DFT results

1. GdAlSi in I41md: r²SCAN total magnetic moment per atom 0.0 μB per atom
2. tetragonal TlAcS$_4$ in P4/nbm, No. 125: r²SCAN formation energy from the elements -1.2 eV atom⁻¹
3. GdNiGe2 in Cmcm: r²SCAN formation energy from the elements -0.7 eV atom⁻¹
4. rhombohedral In$_2$Se$_2$S in R$\bar{3}$m, No. 166: r2SCAN+rVV10 formation energy from the elements -0.7 eV atom⁻¹
5. Li2GeF6 in P42/mnm: r2SCAN+rVV10 rigidity modulus 36 GPa, Young's modulus E 91 GPa
6. rhombohedral Mo$_2$Te$_3$Se in R3m, No. 160: r2SCAN+rVV10 calculated band gap E$_g$ 0.9 eV
7. monoclinic MnO$_2$ in C2/m, No. 12: PBE density 5.08 g cm⁻³, decomposition energy (negative if stable) 15 meV/atom, cohesive energy 5.05 eV atom⁻¹; vs experiment: MnO2 (phase not stated): cohesive energy = 1299.1 kJ/mol (enthalpy of atomisation at 298 K); MnO2 (pyrolusite (beta, rutile type), P42/mnm): density = 5 g/cm³ (approximate value)
8. Na2Mn2O5 in P-1: r2SCAN+U maximum local magnetic moment 2.64 μB, saturation magnetization 0.00 T, magnetic energy difference ΔE = E$_{other}$ − E$_{FM}$ (lowest-energy other order) -5 meV per magnetic atom